First-principles data

Task: estimate the TASK result for an O vacancy with added N near the interface of amorphous SiO2 on amorphous InGaZnO4 (model 2) (0.5 Å into the amorphous InGaZnO4 from interface 2) (remark: one site in one model; one charge is only metastable; the glass itself may hold the carrier; includes a wider rearrangement of the stack; the same calculation in HSE06 missed its lab check).
Answer: thermodynamic charge-state transition energy (+4/+2) measured from the valence band top of amorphous InGaZnO₄ -0.21 eV